Relaxed structures from a DFT study of interstitial H near the interface of GeO2 on Ge(110)

They can include metastable forms and reference structures, such as a clean host or a free molecule. Learned potentials proposed many of the starting structures, and made any amorphous part.

A periodic cell (Ge127H5O71, charge -1), relaxed in r2SCAN:
203
Lattice="11.3532 0 0 0 12.0419 0 -0.2367 0.3268 27.2834" pbc="T T T"
Ge 8.679 6.222 0.589
Ge 2.711 2.068 0.731
Ge 2.571 6.118 0.802
Ge 2.572 10 0.787
Ge 8.346 10.104 0.815
Ge 1.29 0.08 0.878
Ge 7.098 0.156 0.913
Ge 1.251 4.043 0.913
Ge 7.327 4.127 0.857
Ge 8.632 2.027 0.965
Ge 1.075 8.04 0.952
Ge 7.064 8.04 1.036
Ge 4.235 2.129 2.705
Ge 4.219 6.085 2.724
Ge 5.545 0.06 2.797
Ge 5.729 4.105 2.777
Ge 9.781 6.116 2.833
Ge 4.114 10.075 2.787
Ge 9.777 10.126 2.843
Ge 11.307 12.068 2.936
Ge 9.969 2.072 2.974
Ge 11.268 4.138 2.962
Ge 5.6 8.109 2.967
Ge 11.179 8.117 3.014
Ge 6.973 0.072 4.824
Ge 2.796 2.101 4.757
Ge 2.811 6.095 4.792
Ge 1.399 0.06 4.894
Ge 8.422 2.075 4.871
Ge 1.383 4.109 4.899
Ge 7.012 4.093 4.871
Ge 8.427 6.094 4.885
Ge 1.364 8.095 4.905
Ge 2.79 10.093 4.858
Ge 8.406 10.124 4.869
Ge 7.005 8.098 4.968
Ge 5.595 0.086 6.845
Ge 4.174 2.09 6.813
Ge 4.199 6.103 6.845
Ge 9.865 10.108 6.849
Ge 9.867 2.082 6.861
Ge 5.606 4.09 6.873
Ge 11.29 4.095 6.887
Ge 9.862 6.094 6.888
Ge 11.287 8.095 6.895
Ge 4.199 10.101 6.87
Ge 11.291 12.12 6.873
Ge 5.616 8.104 6.975
Ge 2.749 2.088 8.827
Ge 7.048 12.121 8.823
Ge 8.467 2.089 8.868
Ge 1.345 4.107 8.898
Ge 7.042 4.091 8.872
Ge 2.776 6.103 8.857
Ge 8.471 6.096 8.925
Ge 1.343 8.093 8.899
Ge 2.758 10.106 8.858
Ge 8.459 10.104 8.869
Ge 1.337 12.116 8.887
Ge 7.044 8.09 8.977
Ge 4.192 2.08 10.81
Ge 4.22 10.094 10.825
Ge 5.613 12.114 10.798
Ge 9.891 2.118 10.868
Ge -0.056 4.123 10.921
Ge 5.604 4.088 10.854
Ge 4.189 6.088 10.88
Ge -0.045 8.102 10.927
Ge 9.876 10.09 10.871
Ge -0.077 12.115 10.899
Ge 9.84 6.109 10.983
Ge 5.621 8.091 10.999
Ge 7.138 12.122 12.704
Ge 2.77 2.057 12.807
Ge 8.445 2.125 12.832
Ge 1.35 4.066 12.936
Ge 6.922 4.088 12.914
Ge 2.785 6.088 12.904
Ge 1.44 8.13 12.9
Ge 2.898 10.133 12.858
Ge 8.473 10.068 12.871
Ge 1.397 12.069 12.861
Ge 8.357 6.098 13.001
Ge 6.965 8.136 13.105
Ge 5.852 0.247 14.715
Ge 9.852 1.943 14.824
Ge 4.174 2.017 14.803
Ge -0.046 8.058 14.842
Ge -0.073 11.998 14.815
Ge 11.19 4.002 14.901
Ge 5.426 4.125 14.911
Ge 9.887 6.07 14.935
Ge 9.875 10.025 14.86
Ge 4.35 10.358 14.863
Ge 4.129 6.228 14.977
Ge 5.503 8.241 15.216
O 7.021 0.342 16.102
O 3.055 1.615 16.138
O 6.725 3.953 16.127
H 8.983 10.007 16.102
O 3.094 10.673 16.071
O 0.845 4.076 16.375
O 3.007 6.211 16.364
O 0.788 8.113 16.421
O 0.747 11.933 16.397
O 9.066 6.339 16.508
Ge 8.458 1.224 16.686
Ge 2.444 12.136 16.761
O 6.096 8.127 16.909
H 6.316 11.412 17.227
Ge 2.027 7.297 17.315
O 5.591 10.869 17.605
O 9.238 12.056 17.739
O 11.156 1.928 17.785
Ge 6.901 3.687 17.841
O 7.996 2.35 17.957
Ge 0.268 3.586 17.952
O 2.917 8.568 18.102
Ge 9.145 5.812 18.172
Ge 6.074 9.323 18.223
O 10.27 4.534 18.492
O 2.745 12.246 18.465
O 5.428 3.184 18.641
O 7.57 5.126 18.559
O 1.316 6.322 18.574
Ge 10.43 0.708 18.822
O 7.704 9.296 18.864
O 1.577 3.608 19.093
O 9.471 7.133 19.273
O 0.157 11.506 19.397
O 3.854 5.285 19.538
Ge 2.104 5.175 19.648
O 5.067 9.078 19.629
Ge 3.352 8.88 19.77
Ge 1.834 11.716 19.857
Ge 8.242 8.124 20.041
Ge 4.813 3.934 20.095
O 9.867 1.618 20.181
O 6.88 7.1 20.421
O 2.454 10.206 20.448
O 3.093 7.608 20.921
O 6.236 4.344 21.038
O 1.942 0.856 21.129
O 3.714 3.055 21.097
O 1.473 5.42 21.245
O 7.502 0.597 21.299
O 8.756 8.944 21.5
Ge 8.959 1.508 21.65
H 7.67 3.373 21.645
O 4.655 0.438 21.662
Ge 6.731 5.91 21.667
Ge 3.338 1.555 21.906
Ge 1.922 6.921 22.018
O 8.507 3.134 22.08
O 0.493 7.886 22.25
O 6.249 10.307 22.247
Ge 6.214 12.059 22.33
O 8.266 5.746 22.475
O 5.352 6.428 22.611
Ge 7.701 9.481 22.812
O 10.009 0.935 22.906
O -0.016 10.48 23.116
O 2.673 6.471 23.528
O 2.842 1.823 23.555
Ge 0.146 8.843 23.684
O 8.503 10.735 23.695
O 7.181 8.183 23.834
Ge 10.07 11.484 23.783
O 6.384 0.719 23.922
O 10.303 4.051 23.939
Ge 8.732 4.832 23.922
Ge 5.651 7.356 24.057
O 4.574 3.772 24.384
O 7.352 3.871 24.456
O 10.019 8.334 24.461
O 4.403 8.473 24.559
Ge 3.06 3.017 24.828
O 1.495 8.622 24.799
O 1.828 4.262 24.869
Ge 1.903 6.909 25.035
H 3.996 12.262 25.02
O 8.888 5.982 25.247
O 0.358 2.17 25.325
Ge 0.114 3.948 25.251
Ge 5.912 4.459 25.257
O 0.272 6.192 25.268
O 5.905 6.205 25.325
Ge 5.468 12.18 25.319
O 10.413 11.701 25.465
O 5.985 10.515 25.641
Ge 10.129 7.15 25.818
Ge 4.736 9.354 26.049
Ge 10.848 1.087 26.4
O 3.258 2.262 26.399
O 2.969 6.653 26.391
O 3.355 10.273 26.595
O 5.983 1.018 26.728
O 9.337 1.917 26.787
O 5.811 4.051 26.941
H 9.041 10.377 26.893
O 11.061 4.284 26.955
O 10.914 8.302 27.001
O 5.377 8.273 27.237

A periodic cell (Ge127H5O71, charge -1), relaxed in r2SCAN:
203
Lattice="11.3532 0 0 0 12.0419 0 -0.2367 0.3268 27.2834" pbc="T T T"
Ge 8.697 6.223 0.599
Ge 2.727 2.069 0.73
Ge 7.349 4.121 0.845
Ge 2.578 6.127 0.804
Ge 2.587 10 0.792
Ge 8.358 10.104 0.817
Ge 1.304 0.083 0.874
Ge 7.101 0.149 0.927
Ge 1.268 4.046 0.92
Ge 8.642 2.018 0.97
Ge 1.084 8.049 0.966
Ge 7.079 8.037 1.036
Ge 4.249 2.127 2.705
Ge 4.228 6.086 2.722
Ge 5.558 0.059 2.815
Ge 5.741 4.106 2.765
Ge 9.797 6.113 2.842
Ge 4.128 10.076 2.792
Ge 9.787 10.126 2.846
Ge 11.322 12.065 2.935
Ge 9.981 2.067 2.976
Ge 11.282 4.134 2.968
Ge 5.612 8.107 2.967
Ge 11.188 8.117 3.024
Ge 6.984 0.071 4.836
Ge 2.808 2.099 4.757
Ge 2.821 6.093 4.793
Ge 1.411 0.058 4.895
Ge 8.433 2.074 4.873
Ge 1.393 4.106 4.905
Ge 7.02 4.091 4.864
Ge 8.436 6.092 4.888
Ge 1.375 8.093 4.912
Ge 2.801 10.09 4.862
Ge 8.416 10.123 4.872
Ge 7.015 8.097 4.968
Ge 4.183 2.088 6.814
Ge 4.208 6.1 6.846
Ge 5.604 0.084 6.854
Ge 9.875 2.08 6.864
Ge -0.054 4.093 6.892
Ge 5.616 4.086 6.869
Ge 9.87 6.091 6.891
Ge -0.058 8.092 6.899
Ge 4.208 10.099 6.874
Ge 9.875 10.105 6.852
Ge -0.053 12.118 6.874
Ge 5.625 8.1 6.976
Ge 2.756 2.084 8.827
Ge 7.057 12.118 8.83
Ge 8.475 2.086 8.871
Ge 1.352 4.104 8.904
Ge 7.05 4.087 8.871
Ge 2.783 6.099 8.858
Ge 8.478 6.092 8.928
Ge 1.35 8.089 8.902
Ge 2.765 10.103 8.86
Ge 8.468 10.1 8.871
Ge 1.344 12.113 8.889
Ge 7.051 8.087 8.978
Ge 4.199 2.076 10.808
Ge 4.224 10.091 10.828
Ge 5.62 12.11 10.802
Ge 9.897 2.113 10.873
Ge -0.05 4.118 10.927
Ge 5.611 4.084 10.852
Ge 4.195 6.083 10.881
Ge -0.038 8.097 10.929
Ge 9.882 10.085 10.873
Ge -0.071 12.11 10.902
Ge 9.845 6.105 10.987
Ge 5.624 8.088 10.998
Ge 7.141 12.118 12.71
Ge 2.778 2.05 12.804
Ge 8.45 2.12 12.836
Ge 1.358 4.059 12.941
Ge 6.926 4.083 12.914
Ge 2.792 6.08 12.906
Ge 1.448 8.124 12.9
Ge 2.902 10.129 12.862
Ge 8.475 10.063 12.871
Ge 1.402 12.066 12.865
Ge 8.356 6.096 13.001
Ge 6.965 8.133 13.103
Ge 5.854 0.24 14.721
Ge 9.85 1.937 14.834
Ge 4.179 2.011 14.8
Ge -0.042 8.053 14.838
Ge -0.072 11.993 14.821
Ge 11.188 3.996 14.899
Ge 5.436 4.116 14.917
Ge 9.893 6.064 14.928
Ge 9.878 10.018 14.859
Ge 4.355 10.351 14.868
Ge 4.131 6.216 14.982
Ge 5.503 8.23 15.214
O 7.018 0.337 16.112
O 3.035 1.614 16.117
O 6.743 3.926 16.122
H 8.985 9.996 16.1
O 3.103 10.67 16.08
O 0.806 4.109 16.396
O 2.999 6.198 16.36
O 0.793 8.114 16.414
O 0.75 11.916 16.403
O 9.103 6.323 16.519
Ge 8.451 1.222 16.697
Ge 2.448 12.134 16.759
O 6.108 8.107 16.9
H 6.323 11.391 17.238
Ge 2.017 7.28 17.313
O 5.599 10.843 17.61
O 9.24 12.039 17.731
O 11.149 1.919 17.757
Ge 6.889 3.676 17.846
O 7.982 2.335 17.979
Ge 0.242 3.578 17.962
O 2.91 8.545 18.107
Ge 9.144 5.799 18.181
Ge 6.085 9.294 18.221
O 2.765 0.221 18.46
O 7.56 5.125 18.547
O 5.388 3.205 18.602
O 10.241 4.501 18.557
O 1.284 6.306 18.562
Ge 10.462 0.67 18.791
O 7.714 9.267 18.86
O 1.543 3.596 19.109
O 9.473 7.109 19.296
O 0.197 11.476 19.359
O 3.817 5.295 19.512
Ge 2.076 5.169 19.646
O 5.077 9.035 19.623
Ge 3.361 8.859 19.77
Ge 1.864 11.711 19.85
Ge 4.792 3.951 20.073
Ge 8.242 8.107 20.055
O 9.932 1.566 20.172
O 6.887 7.083 20.44
O 2.493 10.207 20.443
O 3.084 7.602 20.931
O 6.212 4.334 20.996
O 1.949 0.842 21.131
O 3.668 3.075 21.06
O 1.436 5.428 21.238
H 9.271 3.765 21.297
O 7.499 0.733 21.353
O 8.753 8.963 21.495
Ge 9.008 1.553 21.636
O 4.671 0.489 21.675
Ge 6.742 5.854 21.656
Ge 3.333 1.583 21.898
O 8.741 3.256 21.924
Ge 1.903 6.921 22.019
O 6.271 10.375 22.218
O 0.476 7.888 22.252
Ge 6.226 12.125 22.357
O 8.298 5.766 22.457
O 5.374 6.383 22.62
Ge 7.692 9.508 22.799
O 9.981 0.957 22.945
O -0.03 10.486 23.108
O 2.828 1.852 23.545
O 2.654 6.464 23.527
Ge 0.141 8.852 23.686
O 8.498 10.739 23.71
O 7.169 8.206 23.814
Ge 10.064 11.489 23.791
O 10.336 4.105 23.945
Ge 8.756 4.873 23.922
O 6.377 0.739 23.969
Ge 5.666 7.338 24.046
O 4.593 3.765 24.373
O 7.384 3.869 24.389
O 10.023 8.342 24.478
O 4.407 8.442 24.558
Ge 3.075 3.028 24.828
O 1.502 8.637 24.787
O 1.847 4.277 24.901
Ge 1.908 6.926 25.039
H 3.978 12.249 25.024
Ge 5.951 4.445 25.223
O 0.356 2.183 25.321
Ge 0.13 3.964 25.267
O 8.886 6.004 25.259
O 0.282 6.209 25.305
O 5.942 6.191 25.316
Ge 5.447 12.167 25.34
O 10.431 11.7 25.47
O 5.978 10.502 25.629
Ge 10.136 7.168 25.844
Ge 4.742 9.329 26.044
Ge 10.859 1.092 26.398
O 3.27 2.265 26.396
O 2.979 6.679 26.395
O 3.363 10.248 26.597
O 5.936 0.988 26.768
O 9.341 1.909 26.788
O 5.868 4.019 26.903
H 9.05 10.384 26.893
O 11.068 4.281 26.972
O 10.929 8.336 27.01
O 5.398 8.255 27.231

A periodic cell (Ge127H5O71, charge +1), relaxed in r2SCAN:
203
Lattice="11.3532 0 0 0 12.0419 0 -0.2367 0.3268 27.2834" pbc="T T T"
Ge 2.724 2.111 0.676
Ge 2.574 6.192 0.721
Ge 2.503 10.026 0.764
Ge 8.367 10.142 0.771
Ge 1.277 0.136 0.856
Ge 7.023 0.128 0.914
Ge 8.599 1.958 0.94
Ge 7.13 3.953 0.928
Ge 1.286 4.104 0.866
Ge 0.992 8.053 0.924
Ge 8.295 6.088 1.007
Ge 7.005 8.149 1.02
Ge 4.181 2.104 2.71
Ge 4.169 6.12 2.707
Ge 5.521 0.052 2.824
Ge 4.074 10.077 2.775
Ge 9.764 10.153 2.829
Ge 11.296 0.058 2.916
Ge 5.616 4.101 2.891
Ge 11.312 4.122 2.935
Ge 9.833 6.095 2.911
Ge 9.94 2.103 2.951
Ge 5.574 8.108 3.01
Ge 11.162 8.147 3.013
Ge 6.964 0.079 4.838
Ge 2.782 2.091 4.78
Ge 2.798 6.104 4.801
Ge 1.376 0.065 4.891
Ge 8.42 2.079 4.872
Ge 1.385 4.107 4.908
Ge 6.996 4.089 4.913
Ge 8.397 6.092 4.935
Ge 1.352 8.1 4.91
Ge 2.778 10.093 4.863
Ge 8.412 10.145 4.869
Ge 7.016 8.121 4.982
Ge 4.177 2.087 6.829
Ge 4.203 6.107 6.848
Ge 5.602 0.088 6.863
Ge 9.875 2.085 6.861
Ge -0.05 4.094 6.905
Ge 5.601 4.09 6.916
Ge 9.88 6.095 6.914
Ge 11.288 8.104 6.905
Ge 4.201 10.108 6.871
Ge 9.869 10.116 6.857
Ge -0.054 12.121 6.888
Ge 5.618 8.106 6.988
Ge 7.065 12.122 8.835
Ge 2.77 2.088 8.851
Ge 8.485 2.088 8.871
Ge 1.368 4.106 8.918
Ge 7.061 4.09 8.898
Ge 2.793 6.105 8.866
Ge 8.483 6.096 8.947
Ge 1.364 8.093 8.898
Ge 2.778 10.102 8.869
Ge 8.476 10.105 8.882
Ge 1.361 12.116 8.897
Ge 7.062 8.092 8.984
Ge 4.222 2.08 10.834
Ge 4.248 10.082 10.833
Ge 5.631 12.104 10.807
Ge 9.922 2.114 10.863
Ge -0.029 4.121 10.947
Ge 5.63 4.094 10.882
Ge 4.219 6.089 10.883
Ge -0.002 8.098 10.934
Ge 9.919 10.083 10.87
Ge -0.046 12.113 10.912
Ge 9.88 6.114 10.993
Ge 5.662 8.086 11.016
Ge 7.176 12.093 12.692
Ge 2.795 2.058 12.827
Ge 8.435 2.121 12.79
Ge 6.981 4.119 12.926
Ge 2.834 6.067 12.914
Ge 1.495 8.116 12.903
Ge 2.937 10.126 12.87
Ge 8.545 10.07 12.885
Ge 1.438 12.062 12.869
Ge 1.376 4.062 12.973
Ge 8.446 6.101 13.036
Ge 7.028 8.139 13.12
Ge 5.898 0.247 14.7
Ge 9.837 1.939 14.754
Ge 4.275 2.054 14.77
Ge -0.025 12.05 14.831
Ge 5.536 4.13 14.948
Ge 0.026 8.065 14.857
Ge 9.955 10.031 14.885
Ge 4.365 10.383 14.895
Ge -0.126 3.93 14.96
Ge 9.979 6.06 15.002
Ge 4.194 6.216 14.98
Ge 5.538 8.25 15.21
O 3.03 10.786 15.998
O 7.051 0.349 16.098
H 9.016 9.951 16.085
O 3.309 1.703 16.218
O 6.811 3.848 16.17
O 2.998 6.201 16.308
O 0.811 0.291 16.387
O 0.885 3.625 16.398
O 0.896 8.204 16.411
O 9.07 6.376 16.511
Ge 8.518 1.199 16.656
Ge 2.525 0.237 16.753
O 6.221 8.091 16.858
H 6.356 11.393 17.19
Ge 2.128 7.358 17.289
O 9.385 11.949 17.524
O 5.662 10.8 17.556
Ge 7.004 3.609 17.895
O 8.098 2.256 18.005
Ge 0.32 3.446 18.044
O 3.097 8.607 18.025
Ge 9.209 5.799 18.158
Ge 6.221 9.277 18.173
O 10.412 4.586 18.332
O 2.848 0.29 18.455
O 11.108 1.891 18.484
O 7.668 5.068 18.58
O 1.43 6.415 18.574
O 5.534 3.144 18.71
O 7.851 9.234 18.811
Ge 10.415 0.356 18.866
O 1.691 3.65 19.085
O 0.338 11.261 19.232
O 9.596 7.084 19.287
O 3.959 5.298 19.523
Ge 2.207 5.223 19.598
O 5.252 8.998 19.598
Ge 3.527 8.912 19.699
Ge 1.935 11.7 19.797
Ge 8.379 8.1 20.028
Ge 4.899 3.946 20.125
O 9.465 0.358 20.319
O 2.696 10.261 20.411
O 7.075 7.042 20.493
O 3.242 7.638 20.843
O 1.919 0.852 21.081
O 3.736 3.09 21.088
O 9.355 3.219 21.089
O 6.273 4.343 21.129
O 1.543 5.503 21.196
O 7.261 1.384 21.544
Ge 8.998 1.563 21.478
O 8.876 8.98 21.461
H 10 3.582 21.711
Ge 6.795 5.878 21.733
O 4.589 0.438 21.762
Ge 3.299 1.595 21.856
Ge 2.031 7.014 21.909
O 6.456 10.592 21.998
O 0.671 8.098 22.098
Ge 6.217 12.3 22.354
O 5.397 6.519 22.587
Ge 7.782 9.656 22.662
O 8.21 5.741 22.781
O 9.894 1.207 22.96
O 0.079 10.757 22.96
O 2.825 1.915 23.514
O 2.749 6.604 23.454
Ge 0.318 9.117 23.465
O 8.591 10.861 23.596
O 7.175 8.425 23.743
Ge 10.114 11.685 23.678
O 6.344 0.748 24.032
Ge 5.713 7.499 23.977
O 10.208 4.318 24.101
Ge 8.673 5.13 24.35
O 10.183 8.573 24.259
O 4.582 3.924 24.38
O 4.405 8.528 24.544
O 1.556 8.863 24.713
Ge 3.069 3.105 24.764
O 1.8 4.316 24.8
Ge 2.058 7.167 24.935
O 7.454 4.033 24.96
H 3.905 12.248 25.037
Ge 0.13 3.938 25.245
O 0.447 6.429 25.189
O 0.308 2.187 25.272
O 6.06 6.358 25.259
Ge 5.833 4.626 25.355
O 10.45 11.737 25.387
Ge 5.374 12.205 25.36
O 8.997 6.376 25.607
Ge 10.403 7.435 25.565
O 5.938 10.559 25.726
Ge 4.696 9.379 26.059
O 3.246 2.336 26.335
O 3.033 6.828 26.344
Ge 10.829 1.095 26.374
O 3.287 10.26 26.583
O 5.84 1.044 26.798
O 9.329 1.956 26.761
H 8.999 10.409 26.805
O 11.098 4.415 26.903
O 5.543 4.277 27.036
O 10.637 8.181 27.13
O 5.322 8.296 27.262

A periodic cell (Ge127H5O71, charge +1), relaxed in r2SCAN:
203
Lattice="11.3532 0 0 0 12.0419 0 -0.2367 0.3268 27.2834" pbc="T T T"
Ge 2.758 2.109 0.699
Ge 8.464 6.122 0.707
Ge 2.61 6.167 0.756
Ge 2.652 10.066 0.801
Ge 8.393 10.114 0.792
Ge 1.335 0.123 0.872
Ge 7.088 0.125 0.897
Ge 8.647 1.961 0.947
Ge 7.241 3.986 0.889
Ge 1.305 4.078 0.868
Ge 1.176 8.131 1.026
Ge 7.052 8.104 1.019
Ge 4.242 2.122 2.705
Ge 4.226 6.103 2.711
Ge 5.58 0.073 2.809
Ge 5.705 4.102 2.824
Ge 9.864 6.104 2.798
Ge 4.165 10.099 2.801
Ge 9.809 10.138 2.829
Ge -0.019 0.043 2.921
Ge 9.991 2.087 2.947
Ge -0.023 4.127 2.924
Ge 5.624 8.111 2.974
Ge 11.217 8.138 3.031
Ge 7.012 0.089 4.823
Ge 2.814 2.102 4.755
Ge 2.834 6.104 4.789
Ge 8.459 6.103 4.84
Ge 1.418 0.067 4.886
Ge 8.457 2.09 4.858
Ge 1.413 4.114 4.886
Ge 7.043 4.103 4.875
Ge 1.39 8.1 4.925
Ge 2.811 10.101 4.853
Ge 8.439 10.14 4.855
Ge 7.046 8.112 4.957
Ge 5.624 0.097 6.837
Ge 4.205 2.1 6.803
Ge 9.899 2.095 6.849
Ge 4.229 6.114 6.836
Ge 9.892 10.121 6.841
Ge -0.037 0.088 6.866
Ge -0.035 4.107 6.873
Ge 5.633 4.102 6.871
Ge 9.892 6.105 6.859
Ge -0.044 8.109 6.903
Ge 4.23 10.111 6.857
Ge 5.647 8.111 6.96
Ge 2.777 2.101 8.815
Ge 2.804 6.116 8.847
Ge 2.788 10.116 8.844
Ge 7.077 12.135 8.813
Ge 8.493 2.102 8.851
Ge 1.376 4.121 8.883
Ge 7.071 4.103 8.865
Ge 8.496 6.107 8.9
Ge 1.372 8.105 8.897
Ge 8.483 10.117 8.857
Ge 1.37 12.127 8.873
Ge 7.073 8.102 8.962
Ge 4.221 2.094 10.799
Ge 9.923 2.132 10.846
Ge 5.63 4.102 10.842
Ge 4.252 10.105 10.808
Ge 5.639 12.128 10.785
Ge -0.029 4.138 10.904
Ge 4.218 6.103 10.868
Ge -0.02 8.117 10.918
Ge 9.906 10.105 10.854
Ge -0.049 12.129 10.882
Ge 9.868 6.124 10.962
Ge 5.65 8.104 10.983
Ge 7.168 12.135 12.687
Ge 2.797 2.075 12.795
Ge 8.47 2.14 12.803
Ge 2.922 10.146 12.835
Ge 1.431 12.085 12.839
Ge 1.381 4.083 12.917
Ge 6.953 4.104 12.897
Ge 2.811 6.107 12.889
Ge 1.465 8.146 12.889
Ge 8.503 10.084 12.854
Ge 8.383 6.115 12.982
Ge 6.996 8.155 13.086
Ge 5.873 0.27 14.691
Ge 9.89 1.948 14.78
Ge 4.203 2.041 14.791
Ge -0.022 8.07 14.833
Ge 9.903 10.038 14.845
Ge 4.37 10.383 14.837
Ge -0.04 12.005 14.79
Ge 11.218 4.012 14.877
Ge 5.452 4.152 14.888
Ge 9.918 6.078 14.915
Ge 4.163 6.254 14.955
Ge 5.532 8.271 15.195
O 7.028 0.383 16.094
O 3.101 1.643 16.145
O 6.75 4.022 16.114
H 9.007 10.033 16.085
O 3.118 10.7 16.053
O 0.865 4.097 16.36
O 3.053 6.229 16.355
O 0.805 8.116 16.419
O 0.767 11.982 16.382
O 9.106 6.316 16.503
Ge 8.489 1.242 16.637
Ge 2.468 12.163 16.738
O 6.139 8.183 16.887
H 6.329 11.471 17.219
Ge 2.072 7.324 17.289
O 5.619 10.936 17.637
O 9.243 12.084 17.732
O 11.19 1.962 17.821
Ge 6.961 3.714 17.808
O 8.085 2.402 17.903
Ge 0.323 3.618 17.945
O 2.957 8.606 18.07
Ge 9.203 5.815 18.167
Ge 6.1 9.372 18.201
O 2.735 12.254 18.454
O 5.519 3.151 18.639
O 10.358 4.579 18.552
O 7.633 5.123 18.587
O 1.4 6.357 18.581
Ge 10.432 0.737 18.802
O 7.728 9.328 18.865
O 1.665 3.625 19.055
O 9.507 7.145 19.271
O 0.121 11.534 19.433
Ge 2.19 5.188 19.616
O 3.949 5.277 19.559
O 5.101 9.108 19.614
Ge 3.384 8.912 19.737
Ge 1.819 11.715 19.83
Ge 8.283 8.147 20.009
Ge 4.874 3.891 20.07
O 9.83 1.647 20.19
O 6.928 7.119 20.445
O 2.442 10.207 20.428
O 3.163 7.63 20.893
O 1.914 0.87 21.1
O 3.799 3.021 21.098
O 6.297 4.317 21.06
O 1.557 5.415 21.223
O 7.413 0.647 21.262
O 8.797 8.944 21.488
O 4.595 0.351 21.646
Ge 8.93 1.395 21.616
H 7.619 3.411 21.597
Ge 6.696 5.93 21.654
Ge 3.327 1.531 21.863
Ge 1.985 6.931 21.964
O 8.406 3.09 22.128
O 0.552 7.915 22.157
O 6.259 10.284 22.209
Ge 6.157 12.025 22.31
O 8.148 5.682 22.635
O 5.335 6.443 22.61
Ge 7.719 9.479 22.773
O 9.908 0.995 22.978
O -0.032 10.554 22.994
O 2.869 1.83 23.519
O 2.687 6.502 23.507
Ge 0.225 8.923 23.539
Ge 8.589 4.284 23.57
O 8.496 10.76 23.644
O 7.228 8.182 23.812
Ge 10.066 11.485 23.78
O 6.356 0.733 23.878
O 10.23 4.338 24.059
Ge 5.707 7.351 24.054
O 4.556 3.861 24.343
O 10.114 8.403 24.393
O 4.431 8.435 24.554
O 7.412 3.753 24.713
O 1.545 8.76 24.704
Ge 3.052 3.048 24.761
O 1.75 4.231 24.77
Ge 2.01 7.067 25.002
H 3.985 12.281 25.006
O 0.224 2.085 25.179
Ge 0.092 3.837 25.248
Ge 5.882 4.454 25.295
O 6.086 6.18 25.282
Ge 5.458 12.194 25.296
O 0.4 6.374 25.383
O 10.446 11.625 25.456
O 5.989 10.525 25.57
Ge 10.422 7.457 25.849
Ge 4.753 9.369 26.02
O 3.235 2.292 26.328
Ge 10.852 1.025 26.395
O 9.052 6.525 26.37
O 3.054 6.75 26.36
O 3.374 10.282 26.566
O 5.99 1.017 26.705
O 9.343 1.873 26.752
H 9.031 10.391 26.832
O 11.099 4.25 26.918
O 5.692 4.054 26.963
O 10.923 8.522 27.135
O 5.409 8.28 27.188
